DFT results

crystal & symmetry & case & theory & remark & result \\
\hline
trigonal ZrSSe & P3m1 & free-standing 2D crystal, 3 layers & PBE+D3(BJ) & - & electron band mass 0.43 m0 \\
GeSb2Se2Te2 & Cm & sheet, 2 layers & RPBE & doubtful & workfunction 5.7 eV \\
TaVW2O11 & R3m & - & LDA & - & calculated electronic band gap 1.3 eV \\
rhombohedral Si2CGe & R3m & B-on-C substitution, 1 in 7 & PBEsol & doubtful & substitutional energy -1.3 eV \\
rhombohedral Bi & R-3m & - & PBEsol & doubtful & near-Fermi-level density of states (DOS, window half-width ≈ 0.2 eV) 0.049 states/eV per atom \\
cubic PdSi (palladium monosilicide) & P213 & - & r²SCAN+rVV10 & - & near-Fermi-level density of states (DOS, window half-width ≈ 0.4 eV) 0.356 states/eV per atom \\
hexagonal LaRh3B2 & P6/mmm & - & WC & - & near-Fermi-level density of states (DOS, window half-width ≈ 0.4 eV) 0.453 states/eV per atom \\
Sb4S3Se3 & Pmn21 & sheet, 1 layer & PBE+D3(BJ) & - & cleavage energy E_cl 0.6 J m⁻² \\
Li2Pt3B & P4332 & (001) surface, 5.1 Å film & PBEsol & - & γ_surf 1.7 J m⁻² \\
monoclinic Tl6Al4Ga2S3Se9 & Cm & - & r²SCAN+D3(BJ) & - & mixing energy relative to Tl2Ga2SSe3 and Tl2Al2SSe3 in the P3m1 structure -5.621 meV atom⁻¹ \\
rhombohedral InGa2N3 & R3 & Al-on-In substitution (site 2 of 2), 1 in 4 & PET-MAD-S 1.6 (machine-learned potential) & - & substitutional energy -3.3 eV \\
monoclinic PdTiMoS6 & Cm & - & optB88-vdW & doubtful: it includes the strain energy of another functional's geometry & ΔE_f -0.9 eV per atom \\